Computed values

We ran DFT (PBEsol) on InCdSbTe in R3m (remark: doubtful: the gap is so narrow that the bands may be crossed or inverted) and found that its computed direct band gap is 0.071 eV.